Computed values

When ZnRhBa in P4/nmm is calculated with r2SCAN, the energy above hull is 33 meV/atom, the cohesive energy is 3.35 eV/atom, the states at Fermi level is 0.48 per eV per atom, the unenhanced Sommerfeld coefficient is 3.42 mJ/(mol K²) and the density is 5.77 g/cm³. We ran r2SCAN on IrMnTiHf in F4̄3m and found that its energy above hull is 60 meV/atom. When Cu₂MgBa₂ in R3̄m is calculated with r2SCAN+rVV10, the energy above hull is 65 meV/atom, the cohesive energy is 2.91 eV/atom, the states at Fermi level is 0.81 per eV per atom, the unenhanced Sommerfeld coefficient is 9.50 mJ/(mol K²) and the density is 4.20 g/cm³. When Ba₆P₃Cl₂ in C2/m is calculated with r2SCAN+rVV10, the energy above hull is 16 meV/atom, the cohesive energy is 4.15 eV/atom and the density is 3.91 g/cm³. We ran r2SCAN on Cs₂PoF₇ in C2/c and found that its energy above hull is 0.0 meV/atom, its cohesive energy is 3.49 eV/atom, its density is 5.36 g/cm³ and its formation energy with spin-orbit coupling is -2.441 eV/atom. When TaTi₂O₆ in P4₂nm is calculated with r2SCAN+U, the energy above hull is 1 meV/atom and the formation energy with spin-orbit coupling is -3.257 eV/atom. We ran r2SCAN+rVV10 on IrMgBa₂ in R3m and found that its energy above hull is 75 meV/atom, its cohesive energy is 3.63 eV/atom, its states at Fermi level is 0.44 per eV per atom, its unenhanced Sommerfeld coefficient is 4.20 mJ/(mol K²) and its density is 5.34 g/cm³. We ran r2SCAN on ZrTiNb in I212121 and found that its energy above hull is 105 meV/atom, its cohesive energy is 5.50 eV/atom, its states at Fermi level is 1.65 per eV per atom, its unenhanced Sommerfeld coefficient is 11.64 mJ/(mol K²) and its density is 6.50 g/cm³. When Ni₃Mn₂VP₆O₂₄ in P1 is calculated with r2SCAN+U, the energy above hull is 118 meV/atom and the density is 3.56 g/cm³. We ran r2SCAN on CuZr₂Si in P2₁/m and found that its energy above hull is 46 meV/atom, its cohesive energy is 5.59 eV/atom, its states at Fermi level is 0.59 per eV per atom and its unenhanced Sommerfeld coefficient is 5.52 mJ/(mol K²). We ran r2SCAN+rVV10 on SnPaRb₂Se₄ in P2/m and found that its energy above hull is 16 meV/atom and its formation energy with spin-orbit coupling is -1.333 eV/atom. When Nb3Mn7FeIn in P3m1 is calculated with r2SCAN, the energy above hull is 51 meV/atom. We ran r2SCAN on Sn₃FeMn₂ in Cmmm and found that its energy above hull is 18 meV/atom, its states at Fermi level is 0.38 per eV per atom, its unenhanced Sommerfeld coefficient is 5.34 mJ/(mol K²) and its formation energy with spin-orbit coupling is -0.015 eV/atom. When RuLa₂Si₂ in C2/m is calculated with r2SCAN, the energy above hull is 54 meV/atom, the cohesive energy is 5.48 eV/atom, the states at Fermi level is 0.47 per eV per atom, the unenhanced Sommerfeld coefficient is 5.55 mJ/(mol K²) and the density is 6.31 g/cm³. We ran r2SCAN on GaZnRhMn in F4̄3m and found that its energy above hull is 15 meV/atom. When BiYSe in P4/nmm is calculated with r2SCAN+rVV10, the energy above hull is 58 meV/atom. When TiNb3Mn4 in P4/mmm is calculated with r2SCAN, the energy above hull is 57 meV/atom. When Ti₄La₃BaO₁₂ in P1 is calculated with r2SCAN+U, the energy above hull is 6 meV/atom and the density is 6.15 g/cm³. When Ca2In9Sn in P4/mmm is calculated with r2SCAN, the energy above hull is 65 meV/atom. When UCaNa₂Se₄ in P2/m is calculated with r2SCAN+rVV10, the energy above hull is 11 meV/atom. We ran r2SCAN on Sn₂Ba₆P in P2₁/c and found that its energy above hull is 40 meV/atom, its cohesive energy is 3.28 eV/atom and its formation energy with spin-orbit coupling is -0.821 eV/atom. When BiSr₅As₂ in I4/mcm is calculated with r2SCAN+rVV10, the energy above hull is 0.0 meV/atom, the cohesive energy is 3.55 eV/atom and the formation energy with spin-orbit coupling is -1.246 eV/atom. We ran r2SCAN on In₃Pd₄Ti₂ in C2/m and found that its energy above hull is 84 meV/atom, its cohesive energy is 4.16 eV/atom, its states at Fermi level is 0.63 per eV per atom, its unenhanced Sommerfeld coefficient is 13.32 mJ/(mol K²) and its density is 9.25 g/cm³. We ran r2SCAN+rVV10 on Eu₂KCsI₆ in Amm2 and found that its energy above hull is 53 meV/atom. When Sm₂OS₂ in P2₁/c is calculated with r2SCAN, the energy above hull is 4 meV/atom. We ran r2SCAN on Sn₃GaIn₃ in P1̄ and found that its energy above hull is 83 meV/atom. When CoRb₂Te₃O₁₂ in R3̄m is calculated with r2SCAN, the energy above hull is 0.0 meV/atom, the cohesive energy is 3.89 eV/atom, the density is 5.38 g/cm³ and the formation energy with spin-orbit coupling is -1.263 eV/atom. We ran r2SCAN+rVV10 on IrNiSrBa in R3m and found that its energy above hull is 13 meV/atom, its cohesive energy is 4.33 eV/atom, its states at Fermi level is 0.82 per eV per atom, its unenhanced Sommerfeld coefficient is 7.72 mJ/(mol K²) and its density is 6.23 g/cm³. When BiCs₂F₆ in Fm3̄m is calculated with r2SCAN, the energy above hull is 60 meV/atom, the cohesive energy is 3.61 eV/atom, the density is 4.81 g/cm³ and the formation energy with spin-orbit coupling is -2.554 eV/atom. When Cu₂LaF₈ in C2 is calculated with r2SCAN, the energy above hull is 55 meV/atom, the states at Fermi level is 0.17 per eV per atom and the unenhanced Sommerfeld coefficient is 4.4 mJ/(mol K²). We ran r2SCAN on AgIn12Ga6 in R-3 and found that its energy above hull is 80 meV/atom. When NpNaK₂Se₄ in P2/m is calculated with r2SCAN+rVV10, the energy above hull is 72 meV/atom.